Formula & Space group & Case & Functional & Result \\
\hline
MgCuAgZn$_{6}$ & Cm & - & mBEEF & average DOS within approximately ±0.2 eV of the Fermi level 0.246 states/eV per atom \\
ZrTiSe$_{2}$S$_{2}$ & P2/m & biaxial ε$_{∥}$ = -0.75%, (100) plane & optB88-vdW & average DOS within approximately ±0.2 eV of the Fermi level 0.088 states/eV per atom \\
Ti$_{3}$Fe$_{2}$Pd & P4/mmm & biaxial ε$_{∥}$ = +3%, (001) plane & LDA & average DOS within approximately ±0.2 eV of the Fermi level 0.916 states/eV per atom \\
WPd$_{8}$ & I4/mmm & +1.2% shear deformation between [100] and [001] & GGA-PBEsol & average DOS within approximately ±0.2 eV of the Fermi level 0.771 states/eV per atom; strain energy per atom 0.720 meV atom⁻¹; shear stress σ$_{s}$ 1.338 GPa \\